Simulation summary

GGA-PBEsol run on Mn at the (10-12)[1-210] symmetric tilt grain boundary of hcp Ru, areal solute density 1/0.69 nm⁻² (remark: only its sign in r2SCAN was checked against measurements) finished: solute-induced change in the work of separation per solute atom in the Rice-Wang model, lowest-energy site on either fracture surface (negative = embrittling) = 0.17 eV
RPBE run on H-doped Σ7 (321)[-111] symmetric tilt grain boundary in fcc Rh, areal solute density 1/0.81 nm⁻² (remark: only its sign in r2SCAN was checked against measurements) finished: solute-induced change in the work of separation per solute atom in the Rice-Wang model, lowest-energy site on either fracture surface (negative = embrittling) = -0.61 eV
RPBE run on bcc Mo Σ3 (112)[1-10] symmetric tilt grain boundary containing O solute, areal solute density 1/0.73 nm⁻² (remark: only its sign in r2SCAN was checked against measurements) finished: effect of solute on work of separation, per solute atom, Rice-Wang (positive = cohesion-enhancing, negative = embrittling), without solute rearrangement to other surface sites = -2.76 eV
r²SCAN run on F dopant in an interstitial position at the Σ5 [001](310) symmetric tilt grain boundary in RhAl of CsCl type, areal solute density 1/0.84 nm⁻² (remark: not checked against measurements) finished: solute-induced change in the work of separation per solute atom in the Rice-Wang model, lowest-energy site on either fracture surface (negative = embrittling) = -2.24 eV, work of separation with solute minus that without, per area (solute at the most stable site of either fracture surface) = -0.43 J m⁻², E(solute at its most stable site on either fracture surface) − E(solute on an interstitial site in bulk RhAl) = -5.44 eV
GGA-PBEsol run on Cl substituting for Ni at the Σ7 (321)[-111] symmetric tilt grain boundary in CsCl-type NiAl, one solute atom per 0.92 nm² (remark: not checked against measurements) finished: solute-induced change in the work of separation per solute atom in the Rice-Wang model, lowest-energy site on either fracture surface (negative = embrittling) = -3.75 eV
GGA-PBEsol run on Mn-for-Cu substitution at the (101)[010] symmetric tilt grain boundary in the θ phase CuAl2, areal solute density 1/0.92 nm⁻² (remark: not checked against measurements; a lower structure of the clean boundary exists) finished: solute-induced change in the work of separation per solute atom in the Rice-Wang model, lowest-energy site on either fracture surface (negative = embrittling) = 0.57 eV
RPBE run on H-segregated Mo(110)/TiN(001) coincidence interface, 0.84 nm² of interface per solute atom, surface cell ratio 12:10, relative rotation 26.2°, residual TiN strain -1.9% / -4.1% (remark: the same calculation in r2SCAN missed its lab check; an idealized interface, with no sites tried inside the TiN; the fracture surfaces are metastable) finished: solute-induced change in the work of separation per solute atom in the Rice-Wang model, solute on the Mo side after fracture (negative = embrittling) = -0.62 eV
GGA-PBEsol run on Sn on the Mo site at the (112)[1-10] symmetric tilt grain boundary in C11b MoSi2, areal solute density 1/0.82 nm⁻² (remark: not checked against measurements) finished: solute-induced change in the work of separation per solute atom in the Rice-Wang model, lowest-energy site on either fracture surface (negative = embrittling) = -3.45 eV
RPBE run on C at the Cu Σ3 (112)[1-10] symmetric tilt GB (fcc), areal solute density 1/0.63 nm⁻² (remark: only its sign in r2SCAN was checked against measurements) finished: solute-induced change in the work of separation per solute atom in the Rice-Wang model, lowest-energy site on either fracture surface (negative = embrittling) = -0.19 eV
r²SCAN run on interstitial C at the coincidence interface of C54 TiSi2(001) with Ru(0001), one solute atom per 0.79 nm², matched at 1:3 surface cells, rotated by 29.9°, Ru strained by 2% and 1.4%, with a the shortest axis and c the longest (remark: this method missed its lab check; an idealized interface, with no sites tried inside the Ru; the conductor would break within itself first) finished: solute-induced change in the work of separation per solute atom in the Rice-Wang model, solute on the Ru side after fracture (negative = embrittling) = -1.36 eV, change in ideal work of separation per area, solute remaining on the Ru surface = -0.28 J m⁻²
GGA-PBEsol run on S at the coincidence interface of Rh(111) with bcc Ta(110), one solute atom per 0.75 nm², matched at 6:5 surface cells, rotated by 19.5°, Ta strained by -0.4% and -2.4% (remark: the same calculation in r2SCAN missed its lab check; an idealized interface, with no sites tried inside the Ta; the conductor would break within itself first) finished: solute-induced change in the work of separation per solute atom in the Rice-Wang model, solute on the Ta side after fracture (negative = embrittling) = -3.26 eV
RPBE run on magnesium substituted for nickel at the (110) twin boundary in MnP-structured NiSi, areal solute density 1/0.68 nm⁻² (remark: not checked against measurements; the fracture surfaces are metastable) finished: effect of solute on work of separation, per solute atom, Rice-Wang (positive = cohesion-enhancing, negative = embrittling), without solute rearrangement to other surface sites = -1.77 eV
r2SCAN+rVV10 run on interstitial C at the coincidence interface of tetragonal MoSi2(110) with two sheets of graphene, solute coverage of one atom per 0.71 nm², surface unit cells matched 4:13, relative rotation 13.9°, 2.1% and 1.8% strain on graphene (remark: the same calculation in r2SCAN missed its lab check; an idealized interface, with no sites tried inside the graphene; may not be fully relaxed) finished: ΔW_sep per solute atom (Rice-Wang), solute on the MoSi2 fracture surface, negative for embrittlement = -0.25 eV, ΔW_sep (solute on the MoSi2 fracture surface) = -0.06 J m⁻²
GGA-PBEsol run on Ti-segregated Ru(0001)/TiN(001) coincidence interface, 1.01 nm² of interface per solute atom, surface cell ratio 16:11, relative rotation 4.3°, residual TiN strain 3.1% / -0.2% (remark: the same calculation in r2SCAN missed its lab check; an idealized interface, with no sites tried inside the TiN) finished: solute-induced change in the work of separation per solute atom in the Rice-Wang model, solute on the Ru side after fracture (negative = embrittling) = 0.27 eV
GGA-PBEsol run on B at the Ir Σ3 (111)[1-10] symmetric tilt GB (fcc), areal solute density 1/0.77 nm⁻² (remark: only its sign in r2SCAN was checked against measurements) finished: solute-induced change in the work of separation per solute atom in the Rice-Wang model, lowest-energy site on either fracture surface (negative = embrittling) = -1.30 eV
GGA-PBEsol run on N at the coincidence interface of Mo(110) with N-terminated wurtzite AlN(000-1), one solute atom per 0.84 nm², matched at 6:5 surface cells, rotated by 19.5°, AlN strained by 1.4% and -0.6% (remark: the same calculation in r2SCAN missed its lab check; an idealized interface, with no sites tried inside the AlN) finished: solute-induced change in the work of separation per solute atom in the Rice-Wang model, solute on the Mo side after fracture (negative = embrittling) = -0.90 eV
GGA-PBEsol run on Mn at the coincidence interface of Ru(0001) with O-terminated α-quartz SiO2(0001), one solute atom per 0.82 nm², matched at 13:4 surface cells, rotated by 13.9°, SiO2 strained by -0.9% and -0.9% (remark: the same calculation in r2SCAN missed its lab check; an idealized interface, with no sites tried inside the SiO2; the fracture surfaces are metastable; the bare oxygen-rich face may have a lower form) finished: solute-induced change in the work of separation per solute atom in the Rice-Wang model, solute on the Ru side after fracture (negative = embrittling) = 0.54 eV
r²SCAN run on S substituting for Ti at the metastable form of the coincidence interface of C54 TiSi2(001) with N-terminated wurtzite AlN(000-1), one solute atom per 0.79 nm², matched at 4:9 surface cells, rotated by 0.1°, AlN strained by 2.5% and 1.9%, with a the shortest axis and c the longest (remark: this method missed its lab check; an idealized interface, with no sites tried inside the AlN; the clean interface may be only metastable; the fracture surfaces are metastable; the conductor would break within itself first) finished: ΔW_sep per solute atom (Rice-Wang), solute on the TiSi2 fracture surface, negative for embrittlement = -1.41 eV, ΔW_sep (solute on the TiSi2 fracture surface) = -0.29 J m⁻²
RPBE run on Ti at the coincidence interface of Cu(111) with β-Si3N4(0001), one solute atom per 0.50 nm², matched at 9:1 surface cells, rotated by 0°, Si3N4 strained by -0.3% and -0.3% (remark: the same calculation in r2SCAN missed its lab check; an idealized interface, with no sites tried inside the Si3N4; the conductor would break within itself first; the fracture surfaces are metastable; includes a transfer of charge that parted faces wouldn't have) finished: ΔW_sep per solute atom (Rice-Wang), solute on the Si3N4 fracture surface, negative for embrittlement = -0.30 eV
r²SCAN run on interstitial F at the coincidence interface of Al-terminated θ-CuAl2(001) with TiN(001), 0.72 nm² of interface per solute atom, surface cell ratio 1:4, relative rotation 0°, residual TiN strain 0.3% / 0.3% (remark: this method missed its lab check; an idealized interface, with no sites tried inside the TiN) finished: ΔW_sep per solute atom (Rice-Wang), solute on the CuAl2 fracture surface, negative for embrittlement = -0.50 eV, ΔW_sep (solute on the CuAl2 fracture surface) = -0.11 J m⁻²
RPBE run on H at the coincidence interface of Cu(111) with Al-terminated wurtzite AlN(0001), one solute atom per 0.72 nm², matched at 13:9 surface cells, rotated by 13.9°, AlN strained by -2.2% and -2.2% (remark: the same calculation in r2SCAN missed its lab check; an idealized interface, with no sites tried inside the AlN; the conductor would break within itself first; includes a transfer of charge that parted faces wouldn't have) finished: ΔW_sep per solute atom (Rice-Wang), solute on the AlN fracture surface, negative for embrittlement = -1.24 eV
r²SCAN run on O at the coincidence interface of Mo(110) with N-terminated WC-type TaN(0001), one solute atom per 1.05 nm², matched at 15:14 surface cells, rotated by 0.4°, TaN strained by 1.4% and -0.7% (remark: this method missed its lab check; an idealized interface, with no sites tried inside the TaN; the fracture surfaces are metastable; the host has moments that may be an artifact) finished: solute-induced change in the work of separation per solute atom in the Rice-Wang model, solute on the Mo side after fracture (negative = embrittling) = -2.30 eV, change in ideal work of separation per area, solute remaining on the Mo surface = -0.35 J m⁻²
RPBE run on Al substituting for Co at the Σ3 (112)[1-10] symmetric tilt grain boundary in fluorite CoSi2, one solute atom per 1.04 nm² (remark: not checked against measurements; the fracture surfaces are metastable) finished: effect of solute on work of separation, per solute atom, Rice-Wang (positive = cohesion-enhancing, negative = embrittling), without solute rearrangement to other surface sites = -1.63 eV
r²SCAN run on Ti segregant at the Ta-terminated Rh(111)/WC-type TaN(0001) coincidence interface, 1.00 nm² of interface per solute atom, surface cell ratio 16:13, relative rotation 13.9°, residual TaN strain 1.5% / 1.5% (remark: this method missed its lab check; an idealized interface, with no sites tried inside the TaN; the host has moments that may be an artifact; the conductor would break within itself first) finished: ΔW_sep per solute atom (Rice-Wang), solute on the TaN fracture surface, negative for embrittlement = 2.00 eV, ΔW_sep (solute on the TaN fracture surface) = 0.32 J m⁻²